Calculated properties

r2SCAN+rVV10 run on polar orthorhombic (Pca21) ZrO2 with Sn on 6.25% of the cation sites, (001) film at +2% biaxial strain, one quasi-random Zr30Sn2O64 cell (remark: not checked against measurements) finished: mean static permittivity (at fixed strain) = 26.9, static permittivity normal to the film (at fixed strain) = 29.3, mean optical permittivity = 5.00, static permittivity along the long axis a (at fixed strain) = 21.0, static permittivity along b (at fixed strain) = 30.5, static permittivity along the polar axis c (at fixed strain) = 29.3
DFT (r2SCAN) run on amorphous In-Ga-Zn oxide (In:Ga:Zn = 3:2:1), O atom (bonded to 2 In and 1 Ga; 3.97 Å from the defect) at an O vacancy (charge +2; the missing O was bonded to 1 In, 1 Ga and 1 Zn; nearest metals In at 2.2 Å, Ga at 2.5 Å, Zn at 2.7 Å, Zn at 2.7 Å and In at 3.5 Å) (remark: not checked against measurements; a learned potential made the glass; without the cell's charged background, about 0.2 eV higher per unit of positive charge; with the core hole its sign may differ) finished: initial-state O 1s binding-energy shift (relative to its element's mean in the defect-free film) = -0.47 eV, initial-state O 1s binding-energy shift (relative to the same atom without the defect) = 0.04 eV
HSE06+rVV10 on r2SCAN+rVV10 geometries run on single Sr atom on free-standing monolayer 1H-MoSe2 with a single Mo vacancy (remark: the same calculation in r2SCAN+rVV10 missed its lab check) finished: binding energy (at its deepest site, against the free atom, positive if bound) = 5.42 eV, energy relative to the free atom (at the transition state for passing through) = -3.71 eV, energy relative to an adatom on the pristine sheet (at its deepest site) = -4.12 eV, energy relative to an adatom on the pristine sheet (at the transition state for passing through) = -2.40 eV
DD-PBE0 on HSE06 geometries run on m-hafnium oxide, substitutional N impurity at the O site neighboring a substitutional Sc impurity at the Hf site, charge -1, spin 1/2, on the O site with 4 Hf at a mean 2.20 Å, about C1 symmetry, nucleus: Hf with 6 O at 2.03 to 2.29 Å and 1 N at 2.13 Å, 2.13 Å from the atom with the most spin (remark: this charge is never the stable one) finished: net spin on the atom (in its Voronoi cell) = -0.004 electrons
transition-state theory on PBEsol run on single platinum adatom at an A-type step, with its square microfacet, on Zr(0001) (remark: the same calculation in r2SCAN+rVV10 missed its lab check on barriers) finished: rate per path of hopping along the step's foot (25 °C) = 5500 s⁻¹, rate per path of hopping along the step's foot (100 °C) = 300000 s⁻¹, rate per path of hopping along the step's foot (250 °C) = 2.8e+07 s⁻¹, rate per path of hopping along the step's foot (400 °C) = 3.5e+08 s⁻¹
r2SCAN+rVV10 on rev-vdW-DF2 geometries run on adsorbate-free hexagonal-phase La2O3(0001), ordered monolayer of the sulfonic acid C12H26O3S (R-SO3H → RSO3* + H*, R = dodecyl, H* on a surface anion), 2-molecule cell, 3.74 molecules/nm² (remark: not checked against measurements; includes a rearrangement of the surface) finished: reaction energy per molecule (from the uncoated surface and the gas, negative if favourable) = -3.98 eV
DFT (r2SCAN) run on Zn2SnO4 (P4122) with Mo on 3.12% of the Zn sites (7.7×10²⁰ cm⁻³), periodic array of neutral dopants, site beside 6 O, at the undoped r2SCAN lattice, no spin-orbit coupling (remark: not checked against measurements) finished: Fermi level above the conduction band edge (undoped host with as many electrons in jellium) = 0.969 eV
r2SCAN+rVV10 run on hydroxylated α-cristobalite SiO2(101) with 4.9 single silanols per nm², reaction O-Cu(acac)* + N2H4 → O-Cu(NHNH2)* + Hacac (co-reactant's ligand exchange; following O-H* + Cu(acac)2 → O-Cu(acac)* + Hacac; the grafted Cu is bonded to one O of the surface), 1.63 nm² supercell finished: Cu-O distance at the transition state (a bond that the reaction breaks, longer of two) = 2.53 Å, lower bound on the transition state's imaginary frequency = 98 cm-1
DFT (r2SCAN) run on amorphous Ga-Zn-O with Ga:Zn = 2:1, O atom (bonded to 2 Ga and 2 Zn; 3.24 Å from the defect) at interstitial H (charge +1; as a hydroxyl; nearest metals Zn at 2.3 Å, Ga at 2.4 Å, Zn at 2.8 Å, Ga at 3.0 Å and Ga at 3.1 Å) (remark: not checked against measurements; a learned potential made the glass; without the cell's charged background, about 0.2 eV higher per unit of positive charge; with the core hole its sign may differ) finished: initial-state O 1s binding-energy shift (relative to its element's mean in the defect-free film) = 0.47 eV, initial-state O 1s binding-energy shift (relative to the same atom without the defect) = 0.15 eV
rev-vdW-DF2 run on CH3CH(CH2)CH3* dissociation to CH3C(CH2)CH3* + H* over N-precovered (8.2 nm⁻²), Al-terminated θ-CuAl2(001), supercell area of 1.46 nm² (remark: this method missed its lab check on clean surfaces' barriers; the surface itself rearranges; the layer rearranges into a higher form than its reference, and a lower one may exist; the layer has a lower arrangement that the search missed; the search may have missed a lower arrangement of the layer; may include a further rebuilding of the surface) finished: activation barrier from the adsorbed reactant = 0.91 eV
r2SCAN on HSE06 geometries run on ordered Hf0.5Zr0.5O2 [Pc], substitutional W impurity at the Hf site neighboring interstitial H, polar orthorhombic phase, Hf and Zr in alternate (001) planes, charge 0, spin 1/2, about C1 symmetry, nucleus: W with 1 H at 1.65 Å and 7 O at 2.05 to 2.22 Å, part of the defect and with the most spin (remark: transition-metal guests' couplings missed their lab check; the orbital term is left out, and may be large; the isotropic part lacks core polarization; in a test radical the isotropic part was over 25% off the all-electron value) finished: axial ¹⁸³W hyperfine coupling b (A∥ = a + 2b) = -30.2 MHz
HISS run on an O vacancy with added H and F near the interface of amorphous HfO2 on amorphous SiO2, 0.3 Å into the amorphous HfO2 from interface 1 (remark: one site in one model; shallow levels aren't counted) finished: stable charge with the Fermi level at the VBM of amorphous HfO2 = 2 e, stable charge with the Fermi level at the CBM of amorphous HfO2 = -2 e
optB88-vdW//rev-vdW-DF2 run on reaction AlH2(N(CH3)3)* → AlH(N(CH3)3)* + H* on Al/Cu-terminated η2-CuAl(001) (axes b < c < a) (remark: this method puts whole depositions too far uphill) finished: reaction energy (each species adsorbed separately) = 0.17 eV
rev-vdW-DF2//r2SCAN+rVV10 run on GaMe3 adsorbed on bare diamond(100), with symmetric dimers (2×1), coverage 0.99 per nm², reacted: split into GaCH3 (on C) and 2 × CH3 (on C), 2 Ga-C bonds opened (remark: the same calculation in r2SCAN+rVV10 missed its lab check; other products may be lower) finished: reactive adsorption energy from the gas (negative if exothermic) = -5.00 eV
r2SCAN-D4/SMD//B3LYP-D4 with no outer waters run on complexation reaction [RhCl3(H2O)3] + Cl⁻ ⇌ [RhCl4(H2O)2]⁻ + H2O in aqueous solution (remark: the same calculation in ωB97M-V/SMD missed its lab check; the method's mean absolute error on like measurements is 10.1 log units) finished: log10 of the binding constant at 25 °C = 8.4
LAK on r2SCAN geometries run on amorphous 3:1:2 indium-gallium-zinc oxide, O atom (bonded to 3 Ga; 2.55 Å from the defect) at an O vacancy with one H 2.0 Å away (charge -1; as H on metal; the missing O was bonded to 3 In; the metals nearest to the vacant site are In at 1.7 Å, In at 1.7 Å, In at 2.2 Å, Ga at 3.6 Å and Ga at 3.6 Å) (remark: such values missed their lab check; a learned potential made the glass; metals trap two of the electrons, and in HSE06 such forms are almost never as stable as charge +1) finished: quadrupole coupling C_Q of ¹⁷O = 5.58 MHz
r2SCAN+rVV10 run on bare GaN(10-10), surface N atom (bonded to 3 Ga, and to Si of the adsorbate; level with the adsorbate-free surface's top heavy atom; one of 2 alike) beside reacted trisilylamine (split into H7NSi3 (on N) and 2 × H (on Ga)), coverage 1.01 per nm² (remark: other products may be lower) finished: shortest bond length N-Ga = 1.95 Å, longest bond length N-Ga = 2.05 Å, bond length N-Si (to the adsorbate) = 1.72 Å
rev-vdW-DF2//r2SCAN+rVV10 run on RuCp2 + clean GaP(110) adsorption system, not dissociated, surface concentration 0.80E14 cm-2 (remark: the same calculation in r2SCAN+rVV10 missed its lab check) finished: adsorption energy (negative if bound) = -0.59 eV
optB88-vdW//rev-vdW-DF2 run on Ru(dmbd)(CO)3 adsorbed on Ru(10-15) precovered with 11.8 H per nm², 1.69 nm² cell, dmbd: 2,3-dimethylbutadiene (remark: the same calculation in rev-vdW-DF2 missed its lab check on clean surfaces; an adsorbed state may be short-lived; it may split as it lands) finished: adsorption energy (negative if bound) = -2.46 eV, change in adsorption energy from the clean surface (positive if weaker) = 2.21 eV
ωB97M-V with measured sublimation enthalpies run on reaction Cu(P(CH3)3)(acac)(g) + Al(CH3)3(g) → Cu(s) + Al(acac)(CH3)2(g) + P(CH3)3(g) + CH3(g), acac: acetylacetonate (remark: this method missed its lab check) finished: reaction enthalpy at 298 K = -0.66 eV
DFT (PBEsol) run on perovskite SrHfO3 supercell of 8 formula units with 1 Sr replaced by Bi and another 1 by Li, lowest-energy configuration found, zero stress, space group Pm, pseudocubic axes a ≤ b ≤ c, single-domain response at 0 K and constant strain (remark: not checked against measurements; seems to include a switch that may be irreversible; the cell is polar, so this may be a frozen ferroelectric's response) finished: permittivity between fields of ±1 MV/cm (along c) = 97.9, polarization induced by 1 MV/cm (along c) = 8.58 μC/cm², energy density stored at 1 MV/cm (along c) = 3.50 J/cm³
DFT (PBEsol) run on Si diffusion along the coincidence interface of Mo(110) with β-Si3N4(0001), matched at 15:2 surface cells, rotated by 19.5°, Si3N4 strained by 3.6% and 1.5% (remark: the same calculation in r2SCAN missed its lab check; an idealized interface) finished: migration barrier of the pair of substitutional Si and a vacancy on Mo sites (along [-111]) = 2.84 eV, migration barrier of the pair of substitutional Si and a vacancy on Mo sites (along [1-12]) = 2.84 eV, migration barrier of the Si interstitial or interstitialcy (along [-111]) = 3.31 eV, migration barrier of the Si interstitial or interstitialcy (along [1-12]) = 3.53 eV
DFT (r2SCAN) run on amorphous 10:1:1 indium-gallium-zinc oxide, metal with a share of the trapped electrons at an O vacancy (charge 0) (remark: such values missed their lab check, which had only other elements; a learned potential made the glass; some sites may ionize in a larger cell; some sites include a lasting rearrangement of the glass) finished: size of the quadrupole coupling C_Q of ¹¹⁵In (mean over 42 sites where that is In) = 197 MHz, size of the quadrupole coupling C_Q of ¹¹⁵In (lowest of 42 sites where that is In) = 63 MHz, size of the quadrupole coupling C_Q of ¹¹⁵In (highest of 42 sites where that is In) = 347 MHz, scatter (1σ) of the size of the quadrupole coupling C_Q of ¹¹⁵In (over 42 sites where that is In) = 76 MHz, size of the quadrupole coupling C_Q of ¹¹⁵In (mean over the 7 sites where it's bonded to 3 O) = 271 MHz, size of the quadrupole coupling C_Q of ¹¹⁵In (mean over the 24 sites where it's bonded to 4 O) = 188 MHz
r2SCAN+rVV10 on rev-vdW-DF2 geometries run on bare (111)-oriented Cu2O surface, ordered monolayer of the carboxylic acid C8H8O2 (R-COOH → RCOO* + H*, R = benzyl, H* on a surface anion), 1-molecule cell, 3.23 molecules/nm² (remark: this kind of calculation missed its lab check; such changes were mostly too negative; a non-stoichiometric surface may be more stable; protons moved, so the layer isn't quite the equation's product; includes a rearrangement of the surface) finished: change in work function on coating (the step in the vacuum level, with no band bending) = -1.18 eV
PBEsol on HSE06 geometries run on wurtzite zinc oxide [P63mc], substitutional Ag impurity at the Zn site neighboring a substitutional Na impurity at the Zn site, charge 0, spin 1, about Cs symmetry, nucleus: Ag with 4 O at 2.06 to 2.13 Å, part of the defect and with the most spin finished: net spin on the atom (in its Voronoi cell) = 0.502 electrons
PBE0-D3(BJ)//ωB97X-D3(BJ) run on gaseous Mg(OH)(dmap), name: (1-dimethylamino-2-propoxo)(hydroxo)magnesium (remark: not checked against measurements) finished: vertical ionization energy = 8.51 eV, adiabatic ionization energy (the cation is rearranged) = 7.84 eV
DFT (r2SCAN) run on diamond-cubic Ge [Fd-3m], As on Ge's site next to As on Ge's site, in its lowest form at each charge (remark: the pair may not be bound) finished: relaxation volume (charge +2, Fermi level at the valence band top) = 7.4 Å³, relaxation volume (charge +2, Fermi level at the conduction band bottom) = 22.3 Å³, slope of the formation energy with tensile biaxial strain in the (001) plane (charge +2, Fermi level at the valence band top) = -43 meV/%, slope of the formation energy with tensile strain under uniaxial stress along [110] (charge +2, Fermi level at the valence band top) = -21 meV/%
DFT (PBEsol) run on tungsten [Im-3m], Bi_W at a ⟨100⟩-type edge dislocation, dislocation with b = ⟨100⟩ lying along ⟨011⟩ in the (011) slip plane, defect–image distance 8.9 Å along the line (remark: the same calculation in r2SCAN missed its lab check) finished: binding energy to the dislocation (positive if they attract) = 3.21 eV
HSE06 (relaxed in HSE06) + transition-state theory with r2SCAN prefactors run on H at an interstitial site in amorphous In-Zn oxide (In:Zn = 5:1 at. ratio), structure 4, 174 atoms per cell (remark: a learned potential made the glass; the activation energy is too high, to judge by measurements) finished: log10 of the diffusivity's Arrhenius prefactor in cm²/s (charge +1, 100 to 400 °C) = -2.1
DD-r2SCAN run on rutile tin dioxide, Sn vacancy, net magnetization 1 μB (q = -1), 2 μB (q = -2), metastable geometry for q = -1 (remark: may be a broken-symmetry spin state; one charge is never the lowest (negative U)) finished: mass-weighted displacement ΔQ between the charge states (-1/-2) = 2.86 amu^½ Å, largest displacement of an atom between the charge states (-1/-2) = 0.15 Å
r2SCAN+rVV10 run on OH-terminated m-ZrO2(-111) (4.5 bridging OH nm⁻²), surface O atom (bonded to 2 Zr, and to C of the adsorbate; 0.6 Å below the adsorbate-free surface's top heavy atom) beside intact adsorbed CF3COOH, adsorbed at a surface density of 0.75 × 10¹⁴ per cm² (remark: at best metastable, as a reacted form is lower; a bond of the surface opens) finished: shortest bond length O-Zr = 2.21 Å, longest bond length O-Zr = 2.24 Å, bond length O-C (to the adsorbate) = 1.40 Å
rev-vdW-DF2 + harmonic transition-state theory run on outward diffusion of H at the Si/Ti-terminated Ti5Si3(0001) surface, the most weakly bound atom of an adsorbed layer of 10.4 H atoms/nm² (5 per cell), with the others left on the surface, from its most stable site 2.15 to 4.3 Å deep to that up to 2.15 Å deep, no tunneling (remark: not checked against measurements) finished: log10 of the rate constant in s⁻¹ (200 °C) = 8.7, log10 of the rate constant in s⁻¹ (300 °C) = 9.4, log10 of the rate constant in s⁻¹ (400 °C) = 9.9